DD-PBE0 on HSE06 geometries gives a pair made of Si replacing Hf and Al replacing Hf in monoclinic hafnia (charge 0, spin 1/2, about C1 symmetry, nucleus: Hf with 7 O at 2.02 to 2.29 Å, 2.15 Å from the atom with the most spin) (remark: a lower, rearranged state exists; the isotropic part lacks core polarization) an isotropic ¹⁷⁷Hf hyperfine coupling a of -10.8 MHz and an axial ¹⁷⁷Hf hyperfine coupling b (A∥ = a + 2b) of 1.28 MHz.